First-principles data

Calculations on the gas-phase dissociative ionization e⁻ + SeBr2 → SeBr + Br⁺ + 2 e⁻ with CCSD(T)//ωB97X-D3(BJ) (remark: not checked against measurements) yield a thermochemical threshold at 0 K of 13.62 eV.

With ωB97M-V//PBE0-D3(BJ), we obtain for the gas-phase reaction SiH3(OiPr) → SiH4 + Me2CO (remark: not checked against measurements) a ΔH^‡(298 K), single step of 277.3 kJ mol⁻¹, a ΔG‡ (298 K, 1 bar), one step of 283 kJ mol⁻¹, a ΔG‡ (500 K, 1 bar), one step of 285 kJ mol⁻¹ and a ΔG‡ (700 K, 1 bar), one step of 288 kJ mol⁻¹.

Calculations on C2H5SH* on clean AlN(101̄0) (coverage 1.08 per nm², reacted: split into C2H5S (on Al) and H (on N), 1 S-H bond opened) with HSE06-D3//r2SCAN+rVV10 (remark: not checked against measurements; other products may be lower) yield an adsorption energy of the reacted state relative to the gas-phase molecule (negative if exothermic) of -3.29 eV.

Calculations on a Li_Ga center in monoclinic Ga₂O₃ (gallium site having 6 oxygen neighbours, mean distance 2.00 Å, excess of spin-up over spin-down worth 1 μB at charge -1 and 0 μB at charge -2, charge -1 relaxed to a metastable form) with HISS (remark: such values missed their lab check) yield a vertical emission energy for radiative electron capture at charge state -1 of 2.04 eV and a vertical optical transition energy for electron ionization at q = -2 of 4.70 eV.

With B2GP-PLYP-D3(BJ)//ωB97X-D3(BJ), we obtain for gaseous RhH(OAc)2 (name: bis(acetato)hydridorhodium) (remark: not checked against measurements) a vertical IP of 9.12 eV, a first adiabatic ionization energy of 8.83 eV, a vertical electron affinity of 0.06 eV, an EA_ad of 1.58 eV and an anion vertical detachment energy of 3.48 eV.

Calculations on IrCl₃* + BH₂* → IrCl₂* + BH₂Cl* on Ir(111) with optB88-vdW//rev-vdW-DF2 (remark: the same calculation in rev-vdW-DF2 missed its lab check; only an estimate, as no saddle converged; further bonds break past the saddle) yield an activation energy relative to the separately adsorbed reactants of 0.43 eV.

With r2SCAN+rVV10, we obtain for H₂O₂ on clean monoclinic ZrO₂(1̄11) (undissociated, 0.75 molecules/nm²) (remark: at best metastable, as a reacted form is lower in r2SCAN+rVV10) a length of the shortest adsorbate-to-surface O-Zr bond of 2.28 Å, a minimum H···O distance of the O–H···O hydrogen bonds donated by the adsorbate of 1.48 Å, a largest Δr(O–H) upon adsorption of 0.086 Å and a largest change in oxygen-oxygen bond length on adsorption of 0.001 Å.

Calculations on an O atom (bonded to 3 In and 2 Zn; to 2 In and 2 Zn without the defect; 2.45 Å from the defect) at interstitial H (charge -1; as H on metal; nearest metals Zn at 1.7 Å, Zn at 1.9 Å, In at 2.5 Å, Zn at 2.6 Å and Zn at 2.7 Å) in a-InZnO (In:Zn = 1:5) with r2SCAN meta-GGA (remark: such values missed their lab check; a learned potential made the glass; usually not the lowest form at this charge; the sign means little, as η is near 1) yield an electric quadrupole coupling constant C_Q of the O-17 nucleus of 2.46 MHz and an asymmetry parameter η of the electric field gradient tensor of 0.91.

With scalar-relativistic r2SCAN, we obtain for an isolated system of one neutral technetium atom and one neutral lutetium atom (lowest-lying state found, taken as positive with the positive pole at Lu) a μ at 0.8 Å separation of -0.07 D, a μ at 0.9 Å separation of -0.56 D, a μ at 1 Å separation of -0.76 D, a μ at 1.1 Å separation of -0.66 D, a μ at 1.2 Å separation of -0.34 D and a μ at 1.3 Å separation of 0.11 D.

With rev-vdW-DF2, we obtain for the reaction SiH2N(C(CH3)(NCH(CH3)2))(CH(CH3)2)* → iPr-amd* + SiH2* on Cu(111) (iPr-amd: N,N'-diisopropylacetamidinate) (remark: this method missed its lab check) a forward barrier Ea,fwd, referenced to the adsorbed reactant of 0.77 eV.

Calculations on the reaction O-[C3H9Si]* + Ru(EtCp)2 → O-Ru(EtCp)* + [C3H9Si]EtCp (Ru(EtCp)2 = bis(ethylcyclopentadienyl)ruthenium) at a full inhibitor layer of (dimethylamino)trimethylsilane (bound by SiMe3(NMe2) + H* → SiC3H9* + C2H7N; 3.4 per nm²) on silicon (100)-(2×1) surface in which every dimer carries one OH group and one hydrogen atom (OH always on the same side of the row) (1.18 nm² surface unit cell, gas-phase pressure of 10 Pa) with transition-state theory on rev-vdW-DF2//r2SCAN+rVV10 (remark: not checked against measurements; crowded by its periodic images; from a constrained structure, not a true saddle; the final products' energy is unknown; with estimated vibrations) yield a common logarithm of the net per-site reaction rate in s⁻¹ at 150 °C, competition from other reactions ignored of -76.9, a common logarithm of the net per-site reaction rate in s⁻¹ at 250 °C, competition from other reactions ignored of -62.8 and a common logarithm of the net per-site reaction rate in s⁻¹ at 350 °C, competition from other reactions ignored of -53.2.

Calculations on ferroelectric ZrO₂ (space group Pca2_1) with lanthanum on 12.5% of the cation sites filling contiguous a-normal cation layers in succession and compensated by vacancies on 3.12% of the oxygen sites (Pbcm-mediated uniform switching, O displaced through the metal planes, Zr₂₈La₄O₆₂ supercell, no external stress) with r2SCAN+rVV10 (remark: this method missed its lab check; a more distorted form of the stress-free polar phase is lower; includes an atom's hop to another site; real films switch at far lower fields) yield an intrinsic coercive field from the maximum slope of the switching path, forward of 18.9 MV/cm and an Ec,int from the path's maximum slope, backward direction of 13.3 MV/cm.

With r2SCAN+rVV10, we obtain for polar orthorhombic (Pca21) HfO₂ with Mg on 3.12% of the cation sites and compensating vacancies on 1.56% of the O sites ((001) layer under equibiaxial strain of -1%, one Hf₃₁MgO₆₃ special quasi-random cell, domain-wall-free switching through Pbcm with oxygen displaced across the cation layers) (remark: not checked against measurements) an energy barrier for polarization reversal of 160.1 meV per formula unit, a ΔE(reversed − initial), same dopant site occupancy of -0.1 meV per formula unit and a Psp (half the switching charge along c) of 66.2 μC/cm².

Calculations on SiHMe3 adsorbed on bare anatase TiO2(101) (coverage 0.86 per nm², intact) with r2SCAN+rVV10 (remark: not checked against measurements) yield an energy of adsorption, negative when adsorption is favorable of -0.72 eV.

With HSE06 hybrid DFT, we obtain for F_O–Li_Zn in InGaZnO₄ [No. 10] (Ga and Zn ordered in rows, charge +2, spin 1, on the O site with 3 In and 1 Zn at a mean 2.12 Å, about C1 symmetry, nucleus: Ga with 5 O at 1.87 to 2.11 Å, 1.91 Å from the atom with the most spin) (remark: the isotropic part lacks core polarization) a ⁶⁹Ga A-tensor eigenvalue of least magnitude of -39.8 MHz, a middle principal value of A(⁶⁹Ga) by magnitude of -40.9 MHz and a ⁶⁹Ga A-tensor eigenvalue of largest magnitude of -41.8 MHz.

Calculations on N on O's site in amorphous In-Ga-Zn oxide (In:Ga:Zn = 1:1:4) (at an O site originally bonded to Ga at 1.82 Å, Zn at 1.90 Å, Zn at 1.94 Å) with r2SCAN meta-GGA (remark: a learned potential made the glass; not checked against measurements, and a related check on crystals missed; the RPA puts such levels lower in energy; one site in one model) yield a (+1/−1) CTL below the CBM of 0.54 eV.